DFT results

hybrid DFT (HSE06) predicts that Ga4N2PAs (Cm) (remark: doubtful: it includes the strain energy of another functional's geometry) has a formation enthalpy of -0.16 eV atom⁻¹.
HSEsol predicts that the (11-20) surface of La2FeSnO6 (R-3) (11.6 Å film) (remark: not the ground state) has an ionization potential (IP) of 5.71 eV.
DFT (r2SCAN) predicts that S substituting for Se in Ba4BiSe2 (I41/amd) (1 in 8) has a mean density of states in a window of roughly ±0.4 eV centred on E_F of 0.646 states/eV per atom.
DFT-PBEsol gives the (001) BiIrO₄ surface (P2₁/c, #14) (7.3 Å thick) a surface energy σ of 0.85 J/m2.